{"compound": "interstitial Ti in amorphous Si2N2O", "system": "for q = +3, averaged over cells with only the lowest-energy site of each counted", "method": "r²SCAN", "remark": "this method missed its lab check; a learned potential made the glass; the guest binds to a flaw of the glass in some cells", "distance from Ti to its nearest neighbor [Å]": 1.86}
{"compound": "interstitial Ti in amorphous AlN", "system": "for q = 0, averaged over cells with only the lowest-energy site of each counted", "method": "r²SCAN", "remark": "this method missed its lab check; a learned potential made the glass", "distance from Ti to its nearest neighbor [Å]": 1.92}